Calculated properties

Task: estimate the HSE06-D3(BJ)//r2SCAN+rVV10 result for the reaction O-GaEt2* + H2O2 → O-GaEt(OOH)* + C2H6 (co-reactant's ligand exchange; following O-H* + GaEt3 → O-GaEt2* + C2H6; the grafted Ga is bonded to one O and one OH of the surface) on α-cristobalite SiO₂(101) surface with 4.9 single silanol groups/nm² (slab area 1.63 nm² per cell).
Answer: calculated gap between the highest occupied and lowest unoccupied levels of the unreacted thin slab (surface states included) 5.45 eV, slab HOMO energy vs. vacuum before reaction -6.72 eV, lowest unoccupied orbital energy of the unreacted slab on the vacuum scale -1.28 eV, calculated band gap of the thin slab at the transition state (surface states included) 6.27 eV, calculated E_LUMO − E_HOMO of the thin slab after the step (surface states counted, any volatile product removed) 5.68 eV and highest occupied orbital energy E_HOMO of the reacted slab (vacuum level at zero, any gaseous product desorbed) -7.23 eV

Q: What does HSE06-D3(BJ)//r2SCAN+rVV10 give for the etch step F2(g) → 2 F (together on the site's own Sn), with the surface's Si-Sn parted, and Si-F formed, and Sn-F parted (the first reaction of F2 near the Sn-Si dimer bond of (*Si)2(*SiF)SnF; Sn in place of the reacting Si atom) on F-Si(100) surface (2×1, 1 F on each dimer atom) (supercell cross-section 1.18 nm²) (remark: its k-points omit Γ, so the gap may be too wide)?
A: The calculated gap between the highest occupied and lowest unoccupied levels of the thin slab before reaction, including surface states is 1.84 eV, the slab HOMO energy vs. vacuum before the reaction step is -7.20 eV, the slab conduction band minimum (CBM) including surface states, relative to vacuum, before reaction is -5.36 eV and the calculated HOMO–LUMO gap of the thin slab with the reaction products adsorbed, including surface states is 2.04 eV.